* aluminum nitride (AlN), N_Al, charge -2, spin 1, about Cs symmetry, nucleus: Al with 4 N at 1.86 to 1.93 Å, 2.41 Å from the atom with the most spin, mean of 2 alike: PBEsol on HSE06 geometries quadrupole coupling eQVzz/h of ²⁷Al 8.54 MHz, net spin on the atom (in its Voronoi cell) 0.037 electrons
* α-Al2O3 [R-3c], Ge on Al's site next to a vacancy of Al, charge 0, spin 1, about C1 symmetry, nucleus: Al with 6 O at 1.79 to 2.04 Å, 1.94 Å from the atom with the most spin, mean of 2 alike: PBEsol on HSE06 geometries (remark: the ground state is unsure) quadrupole coupling eQVzz/h of ²⁷Al -2.11 MHz, net spin on the atom (in its Voronoi cell) -0.004 electrons